Computed values

r2SCAN+rVV10 predicts that one Mg atom on a substrate-free GaSe single layer with an isolated Se vacancy in the uppermost Se plane (where it lands from above) has a Bader effective charge of Mg, positive for electron loss of 1.36 e, a Hirshfeld magnetic moment of Mg of 0.00 Bohr magnetons, a net magnetic moment (spin) of 0 Bohr magnetons, a d_min(Mg–Ga) of 2.57 angstrom and a d_min(Mg–Se) of 2.72 angstrom.
r²SCAN predicts that an interstitial Mg in organosilicate glass (SiCOH) with a methyl-to-Si ratio of 1 (charge +2, mean over cells) (remark: the glass is a bond-switching model) has an atoms-in-molecules charge of Mg at the migration TS of 1.78 e, a total magnetization at the diffusion saddle point of 0 Bohr magnetons, a NN distance of Mg (migration transition state, TS) of 2.01 angstrom and a saddle-point strain energy of the amorphous network during migration of 1.94 eV.
r²SCAN gives the complex formed by a magnesium dopant on a silicon site and an oxygen dopant on a nitrogen site (Mg_Si–O_N) in beta-silicon nitride (P6₃/m) (charge -1, on the N site with 3 Si at 1.73 Å, atom: Mg with 3 N at 1.93 Å and 1 O at 1.98 Å, part of the defect) a QTAIM atomic charge of Mg in the ground state of 1.62 e.
r²SCAN gives an added magnesium atom in amorphous SiO₂ with OH/Si = 1/6 (charge 0, mean over cells' lowest sites) (remark: the glass is a bond-switching model) a Bader effective charge of Mg, positive for electron loss of 1.74 e and a net magnetic moment (spin) of 0 Bohr magnetons.
r²SCAN predicts that magnesium diffusing by the vacancy mechanism in cubic scandium trialuminide (Pm-3m) (on Al's site, paired with a vacancy of Al) has a net atomic charge of Mg from Bader analysis, lowest-energy state of 1.47 e, a magnetic moment of Mg in the lowest-energy state of 0.0 Bohr magnetons, a ΔV_rel (ground state) of 5.3 Å^3, a shortest Mg-Al distance in the lowest-energy state of 2.89 angstrom and a shortest Mg-Sc distance in the lowest-energy state of 2.92 angstrom.
r²SCAN predicts that magnesium on a lattice site (Mg_Cu) in cubic copper (Fm-3m) (108-site supercell) (remark: the lone B has another site of nearly the same energy) has a QTAIM atomic charge q(Mg) of 1.53 e, a d_min(Mg-Cu) of 2.58 angstrom, a displacement of Mg from the ideal lattice site of 0.00 angstrom, a CN(Mg) of 12, a defect relaxation volume of 4.9 Å^3 and an isotropic elastic dipole P_iso of 5.0 eV.
r²SCAN gives Mg interstitial in a-Al₃O₃N (charge +2, mean over cells' lowest sites) (remark: a learned potential made the glass) a Bader effective charge of Mg, positive for electron loss of 1.75 e and a net magnetic moment (spin) of 0 Bohr magnetons.
r2SCAN+rVV10 gives single Mg atom on suspended single-layer 1T-TiS₂ with one V_S in the top face (where it lands from below) a Bader effective charge of Mg, positive for electron loss of 1.68 e and a d_min(Mg–S) of 2.32 angstrom.